According to PBE0-D3(BJ)//ωB97X-D3(BJ), the gas-phase formation of Al(CH₃)ClI and CH₄ from Al(CH₃)₂Cl and HI by protonolysis has a ΔHr(T = 298 K) of -145.8 kJ mol⁻¹.

At the HSE06 on r²SCAN+rVV10 geometries level, an R-stacked bilayer of trigonal prismatic MoS₂ with the top-layer anions directly above the bottom-layer metal atoms (site order bottom to top, uppercase = anion, E_ext = D/ε0 along +z (up), fixed ions) (remark: not checked against measurements) shows an out-of-plane electronic polarisability per unit area over ε_0 (gradient of the potential step against field) of 10.12 Å.

At the r²SCAN + Boltzmann transport with a constant mean free path level, Bi3Se4 (space group R-3m) (r2SCAN structure) (remark: this method missed its lab check; without dispersion, so weakly bound layers or chains may lie too far apart; so anisotropic that a polycrystal's value can lie far from the mean) shows a single-band carrier concentration at 295 K from the absolute value of the mean RH of 1.11 ×10²² cm⁻³ and a Hall mobility at 295 K normalized to a 1 nm mean free path of 1.68 cm² V⁻¹ s⁻¹.

According to LAK, AuCu3-type YTl3 (space group Pm-3m) (r2SCAN structure) has a ballistic-limit conductance per cross-sectional area, current crossing the (001) plane of 0.629 ×10¹⁵ S/m², a ballistic-limit conductance per cross-sectional area, current crossing the (110) plane of 0.635 ×10¹⁵ S/m² and a ballistic-limit conductance per cross-sectional area, current crossing the (111) plane of 0.624 ×10¹⁵ S/m².

According to r²SCAN+rVV10, Y-doped polar orthorhombic HfO₂ (Pca2₁) with Y on 6.25% of cation sites and charge-compensating vacancies on 1.56% of O sites ((111)-oriented film at -2% biaxial strain, single Hf₃₀Y₂O₆₃ special quasirandom structure) (remark: not checked against measurements) has a lattice constant a of 5.194 Å, a cell parameter b of 5.000 Å and a unit-cell parameter c of 5.051 Å.

According to RPBE//r²SCAN+rVV10, an inhibitor layer of butylphosphonic acid (bound by BuPO3H2 → PC4H10O3* + ½ H2) on clean Pt(111) surface (1.67 nm² periodic slab model) (remark: r2SCAN+rVV10 missed its lab check on layers' densities and losses; the full layer is bonded otherwise than a lone molecule) has a saturation coverage θ_sat (filled until no sites remain or further molecules gain over 0.6 eV less than the first) of 4.2 molecules per nm².

At the RPBE level, Rh_i diffusion along the Σ3 (111)[11̄0] symmetric tilt boundary in RhAl (CsCl type) (remark: not checked against measurements; the defect's lowest form includes an antisite, and might come apart) shows a migration energy along [11̄0] of 0.92 eV, a migration energy along [112̄] of 0.92 eV, a migration barrier along the easiest direction, referenced to bulk of 0.44 eV and a migration barrier in the easiest direction minus the bulk's, plus the segregation energy of -4.60 eV.

At the r2SCAN level, perfect 60° dislocation with an interstitial Cu at its core, in Si (space group No. 227) (Burgers vector 1/2⟨110⟩, line along ⟨110⟩, glide plane (111), core structure: glide set, with a 5/7 ring and its core atoms paired along the line, one defect per 15.4 Å of line) (remark: this method missed its lab check; the clean dislocation would itself be charged) shows a defect–dislocation binding energy for q = +1, positive for attraction of 0.50 eV.

According to HSE06, an O vacancy near the interface of HfO₂/SiO₂ on Si(001) (3.5 Å into the amorphous HfO2 from interface 2, the first interface of SiO2 with HfO2, at a site bonded to 3 Hf, Fermi level at the VBM of Si, against O2 molecules) (remark: one site in one model; not checked against measurements) has a ΔEf, charge state 0 of 6.48 eV.

At the RPBE//rev-vdW-DF2 level, the elementary step CH₃CNCH₃* + * → CH₃NCCH₂* + H* on Cu(111) shows a forward activation barrier from the adsorbed reactant of 1.76 eV.

According to scalar-relativistic r²SCAN, an isolated Si⁰–Os⁰ atom pair (pair energy minus the sum of the isolated-atom energies, lowest state found) (remark: not checked against measurements) has a pair interaction energy at an interatomic distance of 0.6 Å of 829.5 eV, a pair interaction energy at an interatomic distance of 0.7 Å of 489.1 eV and a pair interaction energy at an interatomic distance of 0.8 Å of 300.3 eV.

At the r2SCAN level, a Ga atom (neighbours O at 1.81, 1.82 and 1.85 Å; nearest metal Zn at 3.08 Å; 2.2 Å from the defect) at an O vacancy (charge +1; the missing O was bonded to 2 Ga and 1 Zn; nearest metals Ga at 1.7 Å, Ga at 2.2 Å, Ga at 3.1 Å, Zn at 3.3 Å and Zn at 3.4 Å) in amorphous InGaZnO_x (In/Ga/Zn molar ratio 1/1/2) (remark: a learned potential made the glass; this form is never the stable one in HSE06) shows a s-projected atomic spin population (PAW sphere) of 0.033 electrons, an atomic p spin population (PAW sphere) of 0.052 electrons and a d component of the site-projected spin magnetisation (PAW sphere) of 0.010 electrons.